First-principles data

Crystal	Case	Theory	Remark	Anharmonic frequency (Morse estimate) [1/cm]
β-phase Si₃N₄ (0001) surface with areal densities of 6.0 NH₂/nm² and 6.0 NH/nm²	band of the N-H stretch of weakly hydrogen-bonded NH bonded to two Si (one mode per cell) at the reacting site before the step N-H* + Hf(NMe2)4 → N-Hf(NMe2)3* + HNMe2, simulation cell of 1.5 nm²	r2SCAN+rVV10	such values missed their lab check in r2SCAN+rVV10; rough for a hydrogen-bonded group	3221
α-cristobalite SiO2(101) with 2.4 OSiMe3 and 2.4 OH per nm²	band of the O-H stretch of weakly hydrogen-bonded OH bonded to Si (one mode per cell), 1.6 nm² cell	r2SCAN+rVV10	such values missed their lab check in r2SCAN+rVV10; one of several forms of this termination; rough for a hydrogen-bonded group	3605